First-principles data

Crystal & Symmetry & System & Theory & Remark & Result \\
\hline
baddeleyite-type HfO2 & - & Ni substituting for Hf (NiHf), charge +2, spin 1, about C1 symmetry, nucleus: Ni with 6 O at 1.84 to 2.01 Å, part of the defect, 1.94 Å from the atom with the most spin & hybrid DFT (HSE06) & transition-metal guests' couplings missed their lab check; a lower, rearranged state exists; much of the isotropic part may be the PAW potential's error; the orbital term is left out, and may be large & isotropic ⁶¹Ni hyperfine coupling a 8.84 MHz \\
amorphous oxide with a metal composition of In:Ga:Zn = 1:2:1 & - & Ga atom (bonded to 4 O at 1.82 to 1.87 Å), quenched sample no. 2, free of defects & HSE06 on r2SCAN geometries & such values missed their lab check; a learned potential made the glass & quadrupole coupling C_Q of ⁷¹Ga -13.6 MHz \\
cyclo[CCCHCHCHCH]_ad → CCHCHCHCHC_ad on the (0001) surface of Ru & - & - & optB88-vdW//rev-vdW-DF2 & the same calculation in rev-vdW-DF2 missed its lab check & activation barrier from the adsorbed reactant 0.84 eV \\
a 5-atom Rh cluster on α-cristobalite SiO2(101) with 4.9 single silanols per nm² & - & lowest flat-lying form & r2SCAN+rVV10 & - & shortest Rh-Rh distance within the cluster 2.38 Å; shortest distance to a surface O atom 2.11 Å; net Bader charge on the cluster 0.04 e; net Hirshfeld spin moment on the cluster 6.9 μB; adhesion energy against the free cluster frozen in this shape (positive if bound) 2.25 eV \\
amorphous Al2O3 with 7.2 OH/nm² & - & isopropoxodimethylaluminium adsorbed on a full inhibitor layer of acetylacetone (enol) (bound by Hacac + OH* → C5H7O2* + H2O; 3.6 per nm²), less one molecule per cell,, cell footprint 1.11 nm² & transition-state theory on ωB97M-V//r2SCAN+rVV10 & not checked against measurements; a better pose may have been missed; one patch of a glass that a learned potential made; the slab has a lower form; with estimated vibrations & Arrhenius activation energy of molecular desorption (250 °C) 1.42 eV; log10 of the rate constant of molecular desorption in s⁻¹ (150 °C) 3.6; log10 of the rate constant of molecular desorption in s⁻¹ (250 °C) 6.9; log10 of the rate constant of molecular desorption in s⁻¹ (350 °C) 9.1 \\
TiN (titanium nitride) & Fm-3m, no. 225 & open step (edge ∥ [11-2]) on the (111) surface (N termination), most stable PBEsol step-edge termination at mid-range chemical potentials (least coordinated atom: N, CN 3), N-deficient by 1 per step repeat unit referenced to crystal plus terraces, without reconstruction, 1 layer high, derived from the (153) vicinal face with 4.5 Å terraces & LDA on rescaled PBEsol geometries & the same calculation in r2SCAN+rVV10 missed its lab check; the unreconstructed terrace may be unstable against steps & step formation energy per period (chemical potentials midway between the pure elements' limits) -1194 meV; step formation energy per length (chemical potentials midway between the pure elements' limits) -233.1 meV/Å; step formation energy per period (Ti-rich, at pure Ti's chemical potential) -3372 meV; step formation energy per period (N-rich, at pure N's chemical potential) 984 meV \\
pristine (111) facet of Au & - & ordered monolayer of the thiol C12H10S (R-SH → RS* + ½ H2, R = biphenyl-4-yl), 3.92 molecules per square nanometre, with 2 in the computational cell & optB88-vdW on rev-vdW-DF2 geometries & not checked against measurements; noisy by about 0.05 eV; without the herringbone reconstruction & work function of the uncoated surface 5.51 eV \\
isolated molybdenum adatom on the (110) surface of copper subjected to 3% tensile biaxial strain & - & - & transition-state theory on r2SCAN+rVV10 & not checked against measurements; the adatom is metastable, as it's lower once it enters or rearranges the surface; only a scale, as the barrier is under 3 kT & rate per path of hopping in the easiest direction (400 °C) 1.2e+11 s⁻¹ \\
intermetallic Pt2Al3 & P-3m1, no. 164 & antisite Pt on the Al sublattice (PtAl), Wyckoff site with 1 equivalent positions per conventional cell, oriented site-symmetry symbol -3m. & PBEsol + dilute-defect thermodynamics with r2SCAN vibrations & not checked against measurements & log10 of the equilibrium concentration per lattice site at 400 °C (stoichiometric crystal) -20.0; log10 of the equilibrium concentration per lattice site at 400 °C (0.2 at.% excess Al) -29.4; log10 of the equilibrium concentration per lattice site at 400 °C (0.2 at.% excess Pt) -9.6 \\
gas-phase dissociative electron attachment e⁻ + Sn(OH)(dmamp) → Sn(dmamp)⁻ (rearranged) + OH & - & dmamp: 1-dimethylamino-2-methyl-2-propoxo & ωB97M-V//ωB97X-D3(BJ) & not checked against measurements & thermochemical threshold energy at 0 K 3.78 eV \\
reaction Mo(EtCp)* + O* → Mo(cyclo[C(CHCH3)CHCHCHCH])* + OH* on Mo(110) & - & - & harmonic transition-state theory on RPBE//rev-vdW-DF2 & the barrier may be too low, as DFT didn't follow the whole path & log10 of the forward rate constant in s⁻¹ (200 °C, per site at unit coverages) -2.1; log10 of the forward rate constant in s⁻¹ (300 °C, per site at unit coverages) 0.4; log10 of the forward rate constant in s⁻¹ (400 °C, per site at unit coverages) 2.2; log10 of the backward rate constant in s⁻¹ (300 °C, per site at unit coverages) 6.9 \\
amorphous oxide with a metal composition of In:Ga:Zn = 1:4:1 & - & O atom (bonded to 2 In and 1 Ga; 3.64 Å from the defect) at interstitial H (charge -1; as H on metal; nearest metals Ga at 1.5 Å, Zn at 1.7 Å, Ga at 2.9 Å, Ga at 3.3 Å and Ga at 3.4 Å) & DFT (r2SCAN) & not checked against measurements; a learned potential made the glass; usually not the lowest form at this charge; without the cell's charged background, about 0.2 eV higher per unit of positive charge; with the core hole its sign may differ & initial-state O 1s binding-energy shift (relative to its element's mean in the defect-free film) -0.61 eV; initial-state O 1s binding-energy shift (relative to the same atom without the defect) 0.05 eV \\
SiO2 on Si0.75Ge0.25(001) with the in-plane lattice parameter of the Si0.75Ge0.25 fixed to that of Si & - & Si dangling bond (backed by two Si and one Ge, a model of the Pb1 centre) near the interface, 1.0 Å into the Si0.75Ge0.25 from interface 1, total charge -1, reaction: Si-H + H in a bond of the channel → bare Si + H2 & r2SCAN + harmonic transition-state theory & one path at one site in one model; the bonds that change differ from those named; the reactants have a lower arrangement; only H's modes are counted; no tunnelling; the same calculation in HSE06 missed its lab check & kinetic isotope effect on the forward rate, hydrogen over deuterium (at 125 °C) 3.5; kinetic isotope effect on the forward rate, hydrogen over deuterium (at 400 °C) 2.2 \\
Si2ON2 & Cmc21 & Al on Si's site & DD-RSH-CAM & a lower state may be missing; a further charge may be stable; this method missed its lab check & highest stable charge 1 e; lowest stable charge -1 e \\
Ti2AlN MAX phase & - & r2SCAN-relaxed structure & PBEsol + Boltzmann transport with a constant relaxation time & the same calculation in r2SCAN missed its lab check on Hall coefficients for a constant mean free path & ordinary weak-field Hall coefficient at 295 K (negative if electron-like) (field along a) -3.20 ×10⁻¹⁰ m³/C; ordinary weak-field Hall coefficient at 295 K (negative if electron-like) (field along c) -3.23 ×10⁻¹⁰ m³/C; ordinary weak-field Hall coefficient at 295 K (negative if electron-like) (averaged over directions) -3.21 ×10⁻¹⁰ m³/C \\
aqueous [Ru(C2H8N2)(OH)(H2O)3]²⁺ & - & octahedral, doublet, ligand bound by 2 amine N; ligand, in any protonation state: ethylenediamine & B3LYP-D4/C-PCM with no outer waters & - & bond length from Ru to the ligand's amine N 2.077 Å; bond length from Ru to hydroxide 1.927 Å; shortest bond length from Ru to water 2.121 Å; longest bond length from Ru to water 2.159 Å \\
Be4B (beryllium boride) & P4/nmm, no. 129 & r2SCAN-relaxed structure & DFT (r2SCAN) & - & mean Fermi velocity 12.4 ×10⁵ m/s \\
the fcc Cu(111) / 4 atomic planes of hcp Ti(0001) / hcp Ru(0001) junction & - & listed from the bottom up, matched at 19:13:16 surface cells, strained by up to 2.4%, each crystal's close-packed rows turned from the last one's by 10° then 14° & PBEsol + Landauer transport & the same calculation in r2SCAN missed its lab check on sharp joins of pure metals; an idealized interface & specific resistance 3.61 fΩ m²; mean electron reflection probability (incident from the lower Cu) 79.5 %; mean electron reflection probability (incident from the upper Ru) 86.1 %; Landauer conductance per area 0.2293 ×10¹⁵ S/m² \\
beta-Si3N4 & - & Pb substituting for Si (PbSi), energetically preferred configuration in each charge state & hybrid DFT (HSE06) & not checked against measurements & relaxation volume (charge 0) 14.5 Å³; slope of the formation energy with tensile biaxial strain in the (001) plane (charge 0) -347 meV/%; slope of the formation energy with tensile strain under uniaxial stress along [100] (charge 0, minimum over orientations) -122 meV/%; slope of the formation energy with tensile strain under uniaxial stress along [100] (charge 0, maximum over orientations) -72 meV/% \\
cleavage of the Ge–H bond in the SiGe cluster model Ge(SiH3)2F–H by HF in aqueous solution & - & 3 extra explicit H2O, [etchant] = 1 M, associative pathway & PBE0-D3(BJ)/SMD//B3LYP-D4 & this method missed its lab check; ωB97M-V's barriers for Ge and SiGe are far above those from measured etch rates & Gibbs energy barrier at 25 °C (largest rise from the reactants or any minimum reached first) 115.3 kJ/mol; log10 of the Eyring rate per bond in s⁻¹ (25 °C, 1 mol/L of etchant) -7.4 \\
non-crystalline InGaZnO4 formed by cooling at 270 kelvin per picosecond & - & O atom (bonded to 4 In at 2.15 to 2.21 Å), quenched sample no. 8, free of defects & DFT (r2SCAN) & such values missed their lab check; a learned potential made the glass & quadrupole coupling C_Q of ¹⁷O -1.67 MHz; field-gradient asymmetry η 0.81 \\
diamond cubic Si & Fd-3m & Ge on Si's site next to interstitial N, charge 0, spin 1/2, about Cs symmetry, nucleus: Si with 1 N at 1.73 Å and 3 Si at 2.29 to 2.66 Å, with the most spin & DD-PBE0 on HSE06 geometries & - & net spin on the atom (in its Voronoi cell) 0.382 electrons \\
Σ3 [1-10] (77-2)/(1 1 10) asymmetrical tilt grain boundary in bcc tungsten & - & - & DFT (r2SCAN) & not checked against measurements & work of separation to the crystal's plain, relaxed faces 6.03 J/m²; work of cleaving the perfect crystal on the boundary's planes 8.00 J/m² \\
isolated slab with 6 metal-atom layers built from bulk ferroelectric Pca21 ZrO2 in the (001) orientation & - & polar axis c, 1×2 cell, with 2 × (OH⁻ added on the positive face and H⁺ added on the negative face), doped with 1 Al for Zr and 1 interstitial H per 53 Å² cell, dopants in the outermost cation layer at the polarization's negative face & r2SCAN+rVV10 & not checked against measurements; sensitive to the arrangement of H; the k-mesh can miss a band edge & ionisation energy (polarization's positive face) 6.65 eV; ionisation energy (polarization's negative face) 7.15 eV; electron affinity (polarization's positive face) 2.66 eV; electron affinity (polarization's negative face) 3.16 eV; calculated band gap (counting any surface states) 3.98 eV \\
InSb (indium antimonide) & F-43m, no. 216 & intrinsic stacking fault (ISF) on (111), 3% compressive strain normal to the plane, including the work done against the constant normal stress & DFT (r2SCAN) & - & expansion normal to the fault 0.038 Å; step in an electron's potential energy across the fault (going towards the cation face) 0.002 eV \\
anatase TiO2 & I4_1/amd, no. 141 & defect pair of Al substituting for Ti and an O vacancy (AlTi–VO), charge +1, atom: Al with 5 O at 1.77 to 1.86 Å, part of the defect & r2SCAN ΔSCF & such values missed their lab check, which had only other elements; HSE06 may give another structure & core-level Al 2p binding-energy shift (relative to Al on Ti's site at charge -1) 0.06 eV; initial-state part of the Al 2p shift (relative to Al on Ti's site at charge -1) 0.04 eV; final-state (screening) part of the Al 2p shift (relative to Al on Ti's site at charge -1) 0.02 eV \\
co-substituted Mg_Al–O_N pair at the 180° (21-30) DW in wurtzite-phase AlN & - & an IDB* broken by a kink at every 2.5 cells, which steps forward by shifting these kinks along, carrying one defect of charge 0 on every 82 Å² of wall, placed at (0.333, 0.667, 0) and (-0.333, 0.333, 0) in the cell of the non-polar parent & r2SCAN on r2SCAN+rVV10 geometries & not checked against measurements & binding energy to the wall (positive if they attract) 0.162 eV; size of its energy difference between the two domains 0.000 eV \\
WOCl2(ads) on Si-terminated WSi2(112), tetragonal phase & - & - & rev-vdW-DF2 & this method missed its lab check on binding energies; some starts fell apart, so it may be short-lived & harmonic free energy of adsorption at 10 Pa (200 °C) -2.60 eV; harmonic free energy of adsorption at 10 Pa (300 °C) -2.29 eV; harmonic free energy of adsorption at 10 Pa (400 °C) -2.00 eV \\
step TiI2* + H* → TiI* + HI* on the Al-terminated γ-TiAl(110) surface & - & - & rev-vdW-DF2 & this method puts whole depositions too far uphill & reaction energy (each species adsorbed separately) 2.36 eV \\
SiIOC(CH3)(CHC(CH3)(O))* → SiOC(CH3)(CHC(CH3)(O))* + I* on the Ru/Si-terminated (110) surface of CsCl-type RuSi & - & - & rev-vdW-DF2 & this method missed its lab check & activation barrier from the adsorbed reactant 0.24 eV \\
the aqueous reaction HF + H10OSi5 (SMILES O[SiH]1[SiH2][SiH2][SiH2][SiH2]1) → SiHF(OH)(SiH2SiH2SiH2SiH3) & - & undissociated molecules at 1 mol/L in pure water, no explicit solvent & ωB97M-V/C-PCM//B3LYP-D4 & checked against only a few measurements & Gibbs energy of reaction at 25 °C -122.7 kJ/mol \\
the gas-phase ion-pair formation e⁻ + BH3(NHMe2) → BH2(NHMe2)⁺ + H⁻ + e⁻ & - & - & B2GP-PLYP-D3(BJ)//ωB97X-D3(BJ) & not checked against measurements & thermochemical threshold energy at 0 K 8.92 eV \\